DFT results

WC predicts that monoclinic AgNaF2 (space group C2/m, no. 12) has a calculated band gap of 2.06 eV.
LDA gives ZnAlGaSe3Te (space group P1) a calculated band gap of 1.47 eV.
r2SCAN+SOC gives hexagonal SnTi2 (space group P6_3/mmc, no. 194) (at 4 GPa) a calculated band gap of 0.00 eV.
HISS gives Ru2CoAl3 (space group P4/mmm) a calculated band gap of 0.00 eV.